lanthanum digermanide (LaGe2) (space group P6/mmm) by PBE+D3(BJ) => calculated band gap 0.00 eV; vs expt.: LaGe2 (phase not stated): band gap 0 eV (a metal, no gap)
VW (space group P4/mmm), 3 + 3 superlattice by PET-OMat-S (machine-learned potential) => atomic volume 14.9 Å3/atom
Hg2CdZnS4 (space group Pm), (2,2) superlattice by PET-MAD-S 1.6 (machine-learned potential) => ΔEf -0.56 eV atom⁻¹
GaAlIn2P4 (space group Pc), (2,2) superlattice by MACE-MPA-0 (machine-learned potential) => atomic volume 23.7 Å3/atom